C_3≡Si• defect near the interface of SiO₂ on the polar faces of 4H-SiC, 0.8 Å into the 4H-SiC from interface 1, the Si face, (0001), of 4H-SiC against SiO2, total charge +1, reaction: Si-H + H in a bond of the channel → bare Si + H2 by HISS + transition-state theory with a kT/h prefactor (remark: one path at one site in one model; the H2 is bound to the site; an end point may not be fully relaxed; the same calculation in HSE06 missed its lab check) => log10 of the zero-point-energy-corrected forward reaction frequency in Hz (s⁻¹) at 125 °C 6.1, log10 of the zero-point-energy-corrected forward reaction frequency in Hz (s⁻¹) at 400 °C 9.1, zero-point-corrected log10 of the reverse reaction rate in s⁻¹ at 125 °C 1.0, zero-point-corrected log10 of the reverse reaction rate in s⁻¹ at 400 °C 6.1
Si dangling bond (backed by two Si and one O) near the interface of SiO2 on Si(001) under 1.5% biaxial tension, 0.7 Å into the Si from interface 2, total charge 0, reaction: Si• + H2 → Si-H + H by LC-ωPBE + transition-state theory with a kT/h prefactor (remark: one path at one site in one model; the released atom ends up bonded, not free; the same calculation in HSE06 missed its lab check) => log10 of the zero-point-energy-corrected forward reaction frequency in Hz (s⁻¹) at 125 °C 4.3, log10 of the zero-point-energy-corrected forward reaction frequency in Hz (s⁻¹) at 400 °C 8.1